Calculated properties

compound	symmetry	system	theory	remark	result
atomic Ru adsorbed on Al-terminated RuAl(100) precovered with 9.3 Al per nm²	-	surface cell area 1.07 nm²	rev-vdW-DF2	-	shortest Ru-Al distance (adsorbate Ru, surface Al) 2.51 Å; shortest bond from adsorbate Ru to surface Ru 3.07 Å
α-cristobalite SiO2(101) with 4.9 single silanols per nm²	-	reaction O-Mo(NtBu)2(NMe2)* + NH3 → O-Mo(NtBu)2(NH2)* + HNMe2 (co-reactant's ligand exchange; following O-H* + Mo(NtBu)2(NMe2)2 → O-Mo(NtBu)2(NMe2)* + HNMe2; the grafted Mo is bonded to one O of the surface), 1.63 nm² cell	transition-state theory on ωB97M-V//r2SCAN+rVV10	r2SCAN+rVV10 missed its lab check on barriers; a higher saddle may lie on the way; a lower path may exist	log10[k(300 °C)/s⁻¹], starting from the adsorbed state 3.2; log10[k(400 °C)/s⁻¹], starting from the adsorbed state 4.5
MoCoB	Pnma	r2SCAN structure, axes b < a < c	r2SCAN + Boltzmann transport with a constant mean free path	not checked against measurements	orbital contribution to the transverse MR ratio (3-axis avg., B·λ = 100 T·nm) 2.2 %; orbital contribution to the transverse MR ratio (3-axis avg., B·λ = 1000 T·nm) 64 %; orbital Δρ$_∥$/ρ$_0$ averaged over three axes at Bℓ = 100 T·nm 0.74 %; orbital Δρ$_∥$/ρ$_0$ averaged over three axes at Bℓ = 1000 T·nm 14 %
Mo(110) with 5.4 Cl per nm² on its terrace	-	etch step *MoO2 + *Cl → MoO2Cl(g) (the Mo is an adatom, and takes Cl from the terrace), 1.12 nm² cell	transition-state theory on rev-vdW-DF2//r2SCAN+rVV10	not checked against measurements; a lower path may exist; the products lie above the transition state	log10 of the rate constant of crossing the barrier in s⁻¹ from the start of the path, 25 °C 10.3; log10 of the rate constant of crossing the barrier in s⁻¹ from the start of the path, 250 °C 11.3; log10 of the rate constant of crossing the barrier in s⁻¹ from the start of the path, 600 °C 11.9
SH⁻ formation from Y(SH)$_3$ by gas-phase DEA with loss of neutral Y(SH)$_2$	-	-	CCSD(T)//ωB97X-D3(BJ)	not checked against measurements	thermodynamic threshold energy at 0 K 1.85 eV
WF$_6$(ads) on clean Ta(110)	-	coverage 0.81 per nm², reacted: split into WF4 (on Ta) and 2 × F (on Ta), 2 W-F bonds opened	r2SCAN+rVV10	this method missed its lab check; other products may be lower	reactive adsorption energy relative to the gas-phase molecule (negative = exothermic) -6.19 eV
clean (110) surface of tungsten	-	reaction Hacac → C5H7O2* + H* (by C-H scission; Hacac = acetylacetone (enol)), 1.13 nm² supercell	r2SCAN+rVV10	-	Bader net atomic charge of the reacting W at the saddle point 0.29 e; Bader net atomic charge of the reacting C at the saddle point -0.13 e; Bader net atomic charge of the reacting H at the saddle point -0.16 e
hydroxylated monoclinic HfO2(-111), with 2.3 terminal OH and 2.3 bridging OH per nm²	-	band of the skeletal bend at Mo bonded to five C and O (mixed with the skeletal bend at O bonded to C and Hf; skeletal bend at C bonded to Mo and O; the 3rd highest in wavenumber of 3 such; one mode per cell) at the reacting site after the step Mo(CO)6 → Mo(CO)5* + CO, 1.3 nm² cell	r2SCAN+rVV10	not checked against measurements; the product may have lower forms	infrared band strength per cell for out-of-plane polarisation 6.4 km/mol
polar orthorhombic (Pca21) ZrO$_2$ with Sc on 6.25% of the cation sites and compensating vacancies on 1.56% of the O sites	-	(111) thin film under 0% biaxial strain, one quasirandom Zr$_{30}$Sc$_2$O$_{63}$ supercell	HSE06 on r2SCAN+rVV10 geometries	not checked against measurements	calculated VBM–CBM gap (counting any defect levels) 4.92 eV
isolated neutral Sc–La atom pair	-	lowest electronic state found, unrestricted calculation	scalar-relativistic Hartree-Fock	unlike r2SCAN's	net number of unpaired electrons at 0.45 Å 2; net number of unpaired electrons at 1.2 Å 6; net number of unpaired electrons at 1.3 Å 6; net number of unpaired electrons at 2.2 Å 6
amorphous Al$_2$O$_3$ with a surface fluorine density of 7.2 nm⁻²	-	surface Al atom (bonded to F and 3 O; 1.6 Å below the adsorbate-free surface's top heavy atom) beside intact adsorbed ClF3, surface coverage 0.90 nm⁻²	PBEsol ΔSCF on r2SCAN+rVV10 geometries	its lab check passed, but had no case like this; one small patch, and a learned potential made the glass; the surface is metastable, as it has a lower form; partly dissociated, with a bond stretched by over 18%; a bond of the surface opens	Al 2p3/2 CLS relative to the substrate component -0.10 eV
rutile SnO2	P42/mnm	Ga on Sn's site	HSE06	a charge may not be stable; not checked against measurements	ZPL of the conduction-band-to-defect transition (initial charge state 0) 2.16 eV; relaxation energy for electron capture in charge state 0 1.26 eV; mean phonon energy of the q → q − 1 electron-capture transition with q = 0 52 meV; lower bound on the electron–phonon coupling strength (Huang–Rhys S) for electron capture at defect charge 0 24.0; classical barrier for nonradiative electron capture in the 0 charge state 0.16 eV; PL peak position for radiative electron capture by the 0 charge state 0.90 eV
Si-O cleavage by HF(aq) in SiH(SiH$_3$)$_2$-OH (cluster model of Si)	-	3 extra explicit H2O, [etchant] = 1 M, associative pathway	ωB97M-V/C-PCM//B3LYP-D4	this method missed its lab check; in ωB97M-V/SMD it lies below a neighboring minimum, so is no barrier from that side	free energy of TS1 with respect to the isolated reactants at 25 °C (Si–F formation with 2 H transfers) 63.8 kJ/mol; G$_{rel}$ of the second TS (Si–O bond rupture with 2 H transfers, 25 °C, isolated reactants = 0) 66.9 kJ/mol
Si vacancy defect near the (001) Si/HfO$_2$ interface	-	in Si, d = 1.7 Å from interface 1 (top Si(001) face/HfO$_2$), site CN = 4 (Si)	HSE06	one site in one model; a metastable level; not converged with the cell's size; this method missed its lab check; includes rebonding	ε$_{vert}$(0→-1) − E$_V$(Si) 1.09 eV; energy gained by relaxing the defect in charge state -1 from the geometry of charge state 0 0.43 eV; ε$_{vert}$(-1→0) − E$_V$(Si) 0.25 eV; energy gained by relaxing the defect in charge state 0 from the geometry of charge state -1 0.41 eV; configuration coordinate displacement ΔQ for the 0/-1 transition 8.7 amu^½ Å
H-covered Al(111) at a coverage of 14.5 H atoms/nm², starting from the clean surface	-	removal of one surface atom as AlH3(g), 0.83 nm² surface cell	RPBE//r2SCAN+rVV10	not checked against measurements; a rebuilt layer, which a real surface needn't reach; an upper bound	lowest-energy removal cost among the sites examined, any ligands taken off the surface 0.85 eV
Yb-doped layered hexagonal GaN (33.3% of cation sites, layers held flat)	-	zero external stress, random alloy modelled by one Ga$_{32}$Yb$_{16}$N$_{48}$ SQS	HSE06 on r2SCAN+rVV10 geometries	not checked against measurements; 4f levels left out	VBM position with the wurtzite VBM as zero, anion-aligned 0.83 eV; CBM offset from the wurtzite phase with alignment at the anions -0.08 eV